DFT results

orthorhombic MgHfTi in Cmcm, No. 63 / r²SCAN / ΔH_f 0.07 eV/atom
tetragonal La₂GaBi₄ in P4̄m2, No. 115 / r2SCAN+rVV10 / ΔH_f -0.74 eV/atom
orthorhombic CaPd₂Al₅ in Immm, No. 71 / r²SCAN / ΔH_f -0.65 eV/atom
monoclinic Zr₂PtGa₂ in C2/m, No. 12 / r²SCAN / ΔH_f -0.88 eV/atom
tetragonal Rh₅Sn₇ in I4mm, No. 107 / r²SCAN / ΔH_f -0.45 eV/atom
trigonal Ba₃Cu₄P₄ in P3̄m1, No. 164 / r²SCAN / ΔH_f -0.71 eV/atom
triclinic C₁₀H₅Cl₂NO₂ in P1̄, No. 2 / r2SCAN+rVV10 / ΔH_f -0.22 eV/atom
cubic Ga₃Ge in Fm3̄m, No. 225 / r²SCAN / ΔH_f 0.27 eV/atom
tetragonal CoIr₅Ga₄ in P4/mmm, No. 123 / r²SCAN / ΔH_f -0.33 eV/atom
rhombohedral CuAuO₂ in R3̄m, No. 166 / r²SCAN / ΔH_f -0.49 eV/atom
orthorhombic CaYCuS₃ in Pnma, No. 62 / r²SCAN / ΔH_f -1.87 eV/atom
orthorhombic KGdHgTe₃ in Cmcm, No. 63 / r2SCAN+rVV10 / ΔH_f -1.14 eV/atom
orthorhombic FeSc₂NpO₈ in Cmmm, No. 65 / r2SCAN+U / ΔH_f -2.97 eV/atom
orthorhombic Ag₃AuF₈ in C222, No. 21 / r²SCAN / ΔH_f -1.19 eV/atom
C22H28MnN4O6 in P-1 / r2SCAN+rVV10 / ΔH_f -0.32 eV/atom
monoclinic Pt₈Ga₂Sn in C2/m, No. 12 / r²SCAN / ΔH_f -0.39 eV/atom